DFT results

* slab model of the orthorhombic Pca21 ZrO₂ (100) surface (free-standing, 6 cation layers), unpassivated surfaces, 2×1 lateral cell, c as the polar axis: r2SCAN+rVV10 (remark: not checked against measurements) surface stress f along the 10.12 Å cell axis (f > 0 for tension) 0.79 N/m, surface stress σs perpendicular to the 10.12 Å cell vector (negative if compressive) 0.80 N/m, absolute off-diagonal component of the surface stress tensor, with one axis along the 10.12 Å cell edge 5.50 N/m